crystal	symmetry	system	functional	remark	result	lab value
(10-11)-oriented HfFe6Sn6 surface	P6/mmm	film 4.1 angstroms in thickness	PBEsol	not the ground state	magnetic moment 1.19 Bohr magnetons per atom	-
Mg5Sn2	C2/c	neutral Mg_{Sn}, calculated in a cell of 28 atoms	r2SCAN	-	mean radial displacement of the defect's first coordination shell (positive outward) -0.037 Å; maximum displacement of a host atom from its unrelaxed position 0.107 Å	-
CrVO4-type InPO4	-	Si_{In}, 1-in-6 replacement	WC	doubtful: it includes the strain energy of another functional's geometry	substitution energy E_sub -0.06 eV	-
Sc2NO	C2/c	-	PBEsol	-	average volume per atom 10.9 Å3/atom	-
Sr3V2O8	R-3m	Te substituting for V, 1 in 4	RS-DDH	doubtful	net spin magnetic moment per cell 1 μ_B	-
Hf4CuSi	P4/mcc	neutral V_{Hf}, calculated in a cell of 24 atoms	HSE06	-	DOS near EF (about ±0.4 eV) 0.725 states/eV per atom	-
Mg4AgIn5	-	thin (110)-oriented layer, around 9 angstroms thick, outermost indium swapped out for tin	PBEsol	-	DOS near EF (about ±0.2 eV) 0.394 states/eV per atom	-
Ag2ZnSiS4	Pc	Te_{S} (site 4 of 4), 1-in-16 replacement	r2SCAN0	-	computed widest DOS gap near the Fermi level EF 3.638 eV; computed occupied-unoccupied gap 3.638 eV	undoped Ag2ZnSiS4 (Pc): optical gap = 3.28 eV
SrCaMgP2	-	thin (110)-oriented layer, thickness: approx. 8 Å, indexing: ordered cell, substitution: Hg for outermost Ca	LDA	-	computed band gap 0.75 eV	-
Cd3Hg2SeS4	Imm2	-	Stillinger-Weber (force field)	-	average volume per atom 25.5 Å3/atom	-
GdCoSi3	I4mm	-	r2SCAN	-	magnetic moment 1.39 Bohr magnetons per atom	-
Pt2Ni3	I4/mmm	Cu_{Pt}, 1-in-10 replacement	HSE06	doubtful: the cells may be in different spin or electronic states, so their differences needn't come from the stated change	substitution energy E_sub -0.66 eV	-
(110)-oriented Nb3Ir4Zn surface	P4/mmm	film 6.1 angstroms in thickness	r2SCAN	-	DOS near EF (about ±0.2 eV) 0.948 states/eV per atom	-
Sc6InGa	P4/mmm	Li_{Ga}, 1-in-4 replacement	r2SCAN	-	DOS near EF (about ±0.4 eV) 1.355 states/eV per atom	-
A15 Nb3Te	-	Cl_{Te}, 1-in-16 replacement	r2SCAN	-	lattice constant a 5.267 Å; doped-site bond distance d_avg, averaged over the 12 nearest neighbours 2.994 Å; change in average atomic volume -0.015 %	-
La3BiO6	R-3	Sr_{La}, 1-in-12 replacement	r2SCAN	-	net spin magnetic moment per cell 1 μ_B; largest atomic spin magnetic moment 0.135 μ_B	-
KV3Sb5	P6/mmm	Ga_{Sb} (6-fold site), 1-in-15 replacement	PBEsol	-	substitution energy E_sub 0.03 eV	-
Cs2VF4	I4/mmm	(001) surface, 7.3 Å film	vdW-DF2	not the ground state; doubtful: it includes the strain energy of another functional's geometry	surface formation energy 0.17 J/m2	-
C15 TaV2	-	In_{V}, 1-in-16 replacement	HSE06	-	DOS near EF (about ±0.4 eV) 0.593 states/eV per atom	-
In3GaS4	Cm	-	r2SCAN+D3(BJ)	-	E_f -0.74 eV/atom	-
Ta2NbN3	P-6	Hf_{Ta} (3-fold site), 1-in-12 replacement	PBEsol	-	DOS near EF (about ±0.4 eV) 0.097 states/eV per atom	-
(001)-oriented ZrMoSi surface	Pnma	film 16.3 angstroms in thickness	PBEsol	-	computed band gap 0.00 eV	-
KAlS2	C2	Zn_{Al} (site 2 of 2), 1-in-8 replacement	HSE06	-	computed widest DOS gap near the Fermi level EF 3.001 eV; computed occupied-unoccupied gap 1.153 eV; net spin magnetic moment per cell 1 μ_B; largest atomic spin magnetic moment 0.328 μ_B	-
In3Sn	P4/mmm	Pb_{Sn}, 1-in-8 replacement	r2SCAN	-	DOS near EF (about ±0.4 eV) 0.469 states/eV per atom	-